Task: estimate the vdW-DF result for a sheet of WMoS2Se2 [Pm] (3 layers) (remark: doubtful).
Answer: IP 5.81 eV

Q: What does r2SCAN+rVV10 give for Pb2SnSe3(100) [Immm] (film thickness 4.3 Å)?
A: The IP is 4.92 eV.

Task: estimate the r2SCAN result for β-Si3N4(0001) (film thickness 5.8 Å).
Answer: IP 6.44 eV

Task: estimate the PBEsol result for a (100) film of PaSb2 (about 9 Å thick).
Answer: IP 4.35 eV